Calculated properties

one Co adatom on monolayer WS₂ stretched biaxially by 3% / r²SCAN+rVV10 / d_min(adatom–S) at the saddle point of the lowest-energy hopping path 2.05 Å / hTS of the easiest hop (zero at the clean surface's outermost atom) 0.99 Å / Bader charge in the transition state (TS) of the easiest hop 0.53 e / magnitude of the Hirshfeld atomic spin population N↑ − N↓ of the adatom at the easiest hop's saddle point 1.31 μB
atomic Hf on a single SnS₂ sheet (1T polytype, isolated adatom) / r²SCAN+rVV10 / d_min(adatom–S) at the saddle point of the lowest-energy hopping path 2.36 Å / hTS of the easiest hop (zero at the clean surface's outermost atom) 0.32 Å / Bader charge in the transition state (TS) of the easiest hop 1.97 e / magnitude of the Hirshfeld atomic spin population N↑ − N↓ of the adatom at the easiest hop's saddle point 0.00 μB
single Re adatom on one-layer MoS₂ / r²SCAN+rVV10 (remark: the adatom is metastable, as it's lower once it enters or rearranges the surface) / minimum adatom–S distance in the ground-state adsorption geometry 2.26 Å / height above the topmost atom of the clean surface at the most stable adsorption site -0.08 Å / absolute Hirshfeld spin moment of the adatom at its most stable site 0.31 μB
atomic Rh on a single ZrS₂ sheet (1T polytype, isolated adatom) / r²SCAN+rVV10 / d_min(adatom–S) at the saddle point of the lowest-energy hopping path 2.27 Å / hTS of the easiest hop (zero at the clean surface's outermost atom) 0.27 Å / Bader charge in the transition state (TS) of the easiest hop 0.01 e / magnitude of the Hirshfeld atomic spin population N↑ − N↓ of the adatom at the easiest hop's saddle point 0.69 μB